{"formula": "SrAg2GaSi", "sg": "I4mm, #107", "case": "(100) surface, 4.4 Å thick", "xc": "HISS", "work function φ [eV]": 3.48}
{"formula": "Ag5SF4", "sg": "I4/m, #87", "case": "(110) surface, 11.0 Å thick", "xc": "vdW-DF-cx", "work function φ [eV]": 6.92}
{"formula": "Mg3Ir2RhGa3", "sg": "P-62m", "case": "(10-10) surface, 6.3 Å film", "xc": "PBEsol", "work function φ [eV]": 4.31}
{"formula": "V5GaAl2", "case": "(100) thin film, thickness ≈ 9 Å, indexed as {110} in the underlying tetragonal cell, Mg substituted for the outermost Al", "xc": "LDA", "work function φ [eV]": 4.40}